Computed values

| compound | system | method | remark | result |
|---|---|---|---|---|
| α-cristobalite SiO2(101) with 4.9 single silanols per nm² | reaction O-H* + SnI4 → O-SnI3* + HI (first ligand exchange), 1.63 nm² cell | HSE06-D3(BJ)//r²SCAN+rVV10 | r2SCAN+rVV10 missed its lab check on barriers | activation barrier (from the adsorbed state) 1.26 eV; transition-state energy (relative to the separated reactants) 0.29 eV; reverse barrier (from the adsorbed products) 0.43 eV; overall barrier (largest rise from any state to a later one, desorption included) 1.29 eV |
| clean Si(111)-2×2 with adatoms | reaction SbCl3(g) → SbCl2* + Cl* (dissociative adsorption; SbCl2 goes to the Si rest atom and Cl to the Si adatom) at an adatom and the nearest rest atom (bare Si and bare Si), 1.54 nm² cell | r²SCAN+rVV10 | this method missed its lab check on barriers | activation barrier (from the adsorbed state) 0.04 eV; transition-state energy (relative to the separated reactants) -0.80 eV; overall barrier (largest rise from any state to a later one) 0.04 eV |